formula & symmetry & theory & result \\
\hline
ordered GaAs0.8Sb0.2 & R3m, #160 & MACE-MPA-0 (machine-learned potential) & modulus of rigidity (Hill average) 28.36 GPa; VRH Young's modulus 72.80 GPa; elastic stiffness coefficient c11 100.2 GPa; elastic stiffness coefficient c12 35.76 GPa; elastic stiffness coefficient c13 29.61 GPa; elastic stiffness coefficient c33 114.1 GPa \\
SrNbO3 & R-3m & r²SCAN & average DOS within approximately ±0.4 eV of the Fermi level 0.240 states/eV per atom \\